Simulation summary

crystal & space group & system & method & remark & result \\
\hline
6H-ZnS & - & neutral vacancy on the sulfur sublattice ($\mathrm{V_{S}}$) (site 2 of 3), supercell size: 36 atoms & DFT-r2SCAN & - & average nearest-neighbor outward relaxation at the defect site -0.259 Å; maximum host-atom displacement 0.510 Å \\
HfWSi & Pnma, #62 & substitutional zinc impurity at the tungsten site ($\mathrm{Zn_{W}}$), substitution level 1/8 & DFT-HSE06 & - & average DOS within approximately ±0.4 eV of the Fermi level 0.307 states/eV per atom \\
PbO2 & Pnma & Li substituting for Pb, 1 in 8 & DFT-r2SCAN & - & unit-cell parameter b 3.519 Å; c lattice constant 5.445 Å; mean distance between the dopant and its 7 nearest neighbours 2.352 Å; relative change in volume per atom -2.319 % \\
hcp Ag & P63/mmc & - & DFT-PBEsol & - & average DOS within approximately ±0.4 eV of the Fermi level 0.289 states/eV per atom \\
SrAuZn$_{3}$ & I4mm, #107 & - & DFT-HSE06 & - & average DOS within approximately ±0.2 eV of the Fermi level 0.449 states/eV per atom \\
Y8AuGe5 & I-4 & neutral Y vacancy (next to 1 Au and 2 Ge), 28-atom cell, from the pure elements & DFT-PBEsol & - & E$_{f}$ 2.59 eV \\
Ti2In & I4/mmm & V substituting for Ti, 1 in 18 & DFT-HSE06 & doubtful: the cells may be in different spin or electronic states, so their differences needn't come from the stated change & average DOS within approximately ±0.4 eV of the Fermi level 0.405 states/eV per atom \\
HfZrAsP & P$\bar{6}$m2, #187 & - & optB88-vdW & - & average DOS within approximately ±0.4 eV of the Fermi level 0.288 states/eV per atom \\